TaNb3Se8 [P2/m], +1% biaxial strain in the (100) plane by r2SCAN -> density of states within about 0.4 eV of the Fermi energy 0.622 states/eV per atom, energy relative to the unstrained structure 2.018 meV per atom, average in-plane stress (tensile positive) 1.467 GPa
ordered Pt$_2$Ge$_{0.75}$Si$_{0.25}$ [Pmm2] by r2SCAN -> density of states within about 0.4 eV of the Fermi energy 0.360 states/eV per atom